{"compound": "gas-phase reaction BH2(tBu) → BH + isobutane", "method": "PBE0-D3(BJ)", "remark": "not checked against measurements", "298 K reaction enthalpy [kJ mol⁻¹]": 365.8, "ΔS_rxn at 298 K and 1 bar [J/(mol K)]": 130}
{"compound": "amorphous HfO₂ surface bearing 6.7 OH groups per nm²", "system": "reaction O-H* + Ru(EtCp)2 → O-Ru(EtCp)* + EtCpH (Ru(EtCp)2 = bis(ethylcyclopentadienyl)ruthenium) at a full inhibitor layer of butylphosphonic acid (bound by BuPO3H2 + OH* → PC4H10O3* + H2O; 3.3 per nm²), 1.19 nm² cell", "method": "optB88-vdW//r2SCAN+rVV10", "remark": "not checked against measurements; one patch of a glass that a learned potential made", "transition-state energy relative to the separated reactants [eV]": 2.41, "activation energy from the adsorbed state [eV]": 3.47, "transition-state destabilization by the inhibitor (positive if raised), inhibited minus uninhibited surface at their respective best sites [eV]": 2.01, "reaction energy with the products still adsorbed, referenced to the separated reactants [eV]": 2.35, "overall reaction energy, separated reactants to separated products [eV]": 1.71}
{"compound": "Nb₂B₃", "space_group": "No. 63", "method": "RPBE", "remark": "not checked against measurements", "aa component of the squared intraband plasma frequency, (ħω_p,aa)² [eV²]": 29.4, "square of the intraband plasma energy along the b axis [eV²]": 21.7, "c-axis Drude plasma energy squared [eV²]": 37.9}
{"compound": "the reaction BC* → B* + C* on Al-terminated Al3Ta(110)", "method": "RPBE//rev-vdW-DF2", "remark": "not checked against measurements", "ΔE of reaction with adsorbates at infinite separation [eV]": 1.70}